We ran transition-state theory on optB88-vdW//r2SCAN+rVV10 on the reaction [C2H3O2]* + Ru(tmm)(CO)3 → [C2H3O2]Ru(tmm)(CO)2* + CO (Ru(tmm)(CO)3 = tricarbonyl(trimethylenemethane)ruthenium) at a full inhibitor layer of acetic acid (bound by AcOH + OH* → C2H3O2* + H2O; 5.4 per nm²) on a-Al2O3 slab with 7.2 surface OH per nm² (A = 1.11 nm², P = 10 Pa) (remark: not checked against measurements; an unconfirmed saddle; one patch of a glass that a learned potential made; the reference layer relaxed to a lower form; the slab has a lower form; with estimated vibrations) and found that its log10 of the net rate per site in s⁻¹, ignoring competing reactions (150 °C) is -13.7, its log10 of the net rate per site in s⁻¹, ignoring competing reactions (250 °C) is -11.4 and its log10 of the net rate per site in s⁻¹, ignoring competing reactions (350 °C) is -9.9.
When Ti-doped monoclinic ZrO2 (P21/c) with 6.25% of cation sites substituted (polar-phase (111) in-plane lattice, ε∥ = +2%, this phase in its lowest-energy epitaxial orientation, single quasirandom Zr30Ti2O64 supercell) is calculated with r2SCAN+rVV10 (remark: not checked against measurements), the energy relative to the polar Pca21 film is -10.3 meV per formula unit.
When the reaction Pt(acac)* + H* → Pt* + Hacac* on PtSi(011) (Hacac: acetylacetone (enol), acac: acetylacetonate) is calculated with non-spin-polarized r2SCAN+rVV10//rev-vdW-DF2 in VASP (remark: the same calculation in rev-vdW-DF2 missed its lab check; these minima needn't be the lowest), the forward barrier from the local minimum just before the transition state is 1.493 eV and the reverse barrier from the local minimum just after the transition state is 0.276 eV.
We ran r2SCAN+rVV10 on atomic O adsorbed on bare WC(0001), ending in W (coverage 1.14 per nm²) and found that its net Bader charge on the adsorbate is -1.15 e, its work function change on adsorption is 0.04 eV and its magnitude of the adsorbate's Hirshfeld spin moment is 0.00 μB.